According to DFT (r2SCAN), CaTiO₃ [#63] has an electron mass (along c) of 0.54 m_e, an electron mass (along b) of 0.63 m_e and an electron mass (along a) of 3.0 m_e.
According to r2SCAN+rVV10, Tl₅USe₅ [#12] has an electron mass (along b) of 1.3 m_e, an electron mass (at 2° from a) of 6.1 m_e and an electron mass (at 2° from the normal to the ab plane) of 41 m_e.
According to DFT (r2SCAN), CaThSi₂O₇ [#5] has an electron mass (at 12° from c) of 0.53 m_e, an electron mass (along b) of 0.73 m_e and an electron mass (at 12° from the normal to the bc plane) of 0.75 m_e.
At the DFT (r2SCAN) level, SrC2 [C2/m] shows an electron mass (at 5° from [10−1]) of 0.42 m_e, an electron mass (at 4° from [101]) of 0.62 m_e and an electron mass (along b) of 0.66 m_e.